{"formula": "SnSeS", "case": "two-dimensional structure", "xc": "r2SCAN+D3(BJ)-ATM", "CBM depth below vacuum [eV]": 5.27}
{"formula": "CoPt2NiSi4", "sg": "Pm", "xc": "SevenNet-0 (machine-learned potential)", "G_H [GPa]": 47.87, "Hill-averaged Young's modulus [GPa]": 131.2}
{"formula": "Ga2AlAs3", "sg": "Imm2", "xc": "GW (G0W0@PBE)", "calculated electronic band gap [eV]": 1.71}
{"formula": "titanium molybdenum platinum silicide Ti₂MoPtSi₄", "sg": "Pm", "xc": "DFT-PBEsol", "cell volume per atom [Å^3/atom]": 14.6}